First-principles data

Task: estimate the DFT-r2SCAN result for cleavage fracture on (100) planes in CuAu (P4/mmm) (CuAu-I type, split between planes spaced 2.01 Å apart, Cu and Au in the top layer of each half).
Answer: rigid separation energy (at a rigid opening of 0.15 Å) 0.083 J/m², rigid separation energy (at a rigid opening of 0.3 Å) 0.282 J/m², rigid separation energy (at a rigid opening of 0.45 Å) 0.537 J/m², rigid separation energy (at a rigid opening of 0.53 Å) 0.682 J/m², rigid separation energy (at a rigid opening of 0.6 Å) 0.809 J/m² and rigid separation energy (at a rigid opening of 0.8 Å) 1.155 J/m²

Task: estimate the DFT-r2SCAN result for cleavage through a sheet of As on Si sites in the (001) plane of MoSi2 (I4/mmm) (C11b structure, 2.44 As per nm² or 1 per 4 primitive cells of the plane, neutral cell, cut between atomic planes 1.33 Å apart, with Si outermost on both sides).
Answer: rigid separation energy (at a rigid opening of 2.2 Å) 4.095 J/m² and rigid separation energy (rigidly separated, far apart) 4.408 J/m²

Task: estimate the DFT-r2SCAN result for (111) cleavage with Cr replacing Rh atoms at the fracture plane in Rh (rhodium) (Fm-3m) (Cr areal density 4.0 nm⁻², i.e. 1 per 4 in-plane primitive cells, uncharged cell, interlayer spacing 2.19 Å at the cut) (remark: r2SCAN probably overstates the clean faces' magnetism).
Answer: rigid separation energy (rigidly separated, far apart) 4.647 J/m²

Q: What does DFT-r2SCAN give for cleavage fracture on (110) planes in SrO (strontium oxide) (Fm-3m) (cleavage across an interplanar gap of 1.82 Å, exposing Sr and O atoms on each side)?
A: The rigid separation energy (at a rigid opening of 0.15 Å) is 0.062 J/m², the rigid separation energy (at a rigid opening of 0.3 Å) is 0.219 J/m², the rigid separation energy (at a rigid opening of 0.45 Å) is 0.433 J/m², the rigid separation energy (at a rigid opening of 0.6 Å) is 0.676 J/m², the rigid separation energy (at a rigid opening of 0.68 Å) is 0.810 J/m² and the rigid separation energy (at a rigid opening of 0.8 Å) is 1.010 J/m².

Q: What does DFT-r2SCAN give for cleavage fracture on (100) planes in CdSe (cadmium selenide) (F-43m) (cleaved between atomic layers 1.53 Å apart, one surface Se-terminated and the other Cd-terminated)?
A: The rigid separation energy (at a rigid opening of 0.15 Å) is 0.037 J/m², the rigid separation energy (at a rigid opening of 0.3 Å) is 0.141 J/m², the rigid separation energy (at a rigid opening of 0.45 Å) is 0.297 J/m², the rigid separation energy (at a rigid opening of 0.6 Å) is 0.493 J/m², the rigid separation energy (at a rigid opening of 0.8 Å) is 0.795 J/m² and the rigid separation energy (at a rigid opening of 0.97 Å) is 1.066 J/m².

Task: estimate the DFT-r2SCAN result for cleavage fracture on (111) planes in TiO2 (titanium dioxide) (P42/mnm) (rutile structure, corrugated cleavage with 0.24 Å interlock, O termination on both fracture faces) (remark: this cut was chosen for its relaxed work, and a flat one may break fewer bonds).
Answer: rigid separation energy (at a rigid opening of 0.15 Å) 0.198 J/m², rigid separation energy (at a rigid opening of 0.3 Å) 0.659 J/m², rigid separation energy (at a rigid opening of 0.45 Å) 1.234 J/m², rigid separation energy (at a rigid opening of 0.52 Å) 1.517 J/m², rigid separation energy (at a rigid opening of 0.6 Å) 1.841 J/m² and rigid separation energy (at a rigid opening of 0.8 Å) 2.618 J/m²

Task: estimate the DFT-r2SCAN result for (111) cleavage with Al replacing Cu atoms at the fracture plane in Cu (copper) (Fm-3m) (Al areal density 6.03 nm⁻², i.e. 1 per 3 in-plane primitive cells, uncharged cell, interlayer spacing 2.06 Å at the cut).
Answer: rigid separation energy (at a rigid opening of 0.25 Å) 0.279 J/m², rigid separation energy (at a rigid opening of 0.45 Å) 0.685 J/m², rigid separation energy (at a rigid opening of 0.65 Å) 1.105 J/m², rigid separation energy (at a rigid opening of 0.9 Å) 1.567 J/m², rigid separation energy (at a rigid opening of 1.4 Å) 2.213 J/m² and rigid separation energy (at a rigid opening of 2.2 Å) 2.695 J/m²

Q: What does DFT-r2SCAN give for cleavage fracture on (310) planes in Si (silicon) (Fd-3m) (each fracture surface keeps part of the same atomic plane) (remark: this cut was chosen for its relaxed work, and a flat one may break fewer bonds)?
A: The rigid separation energy (at a rigid opening of 0.15 Å) is 0.097 J/m², the rigid separation energy (at a rigid opening of 0.3 Å) is 0.356 J/m², the rigid separation energy (at a rigid opening of 0.45 Å) is 0.731 J/m², the rigid separation energy (at a rigid opening of 0.6 Å) is 1.180 J/m², the rigid separation energy (at a rigid opening of 0.76 Å) is 1.704 J/m² and the rigid separation energy (at a rigid opening of 0.8 Å) is 1.837 J/m².

Task: estimate the DFT-r2SCAN result for (100) cleavage with Cl replacing N atoms at the fracture plane in TiN (titanium nitride) (Fm-3m) (Cl sheet, 2.79 per nm² or 1 per 4 primitive cells of the plane, charge-balanced cell, separation between atomic planes 2.12 Å apart, outermost atoms Ti and N on either side).
Answer: rigid separation energy (at a rigid opening of 2.2 Å) 2.685 J/m² and rigid separation energy (rigidly separated, far apart) 2.983 J/m²

Task: estimate the DFT-r2SCAN result for cleavage on the (111) plane of InSb (F-43m) (cut between atomic planes 2.84 Å apart, with In outermost on one side and Sb on the other) (remark: may depend on the slab's thickness).
Answer: rigid separation energy (rigidly separated, far apart) 1.626 J/m²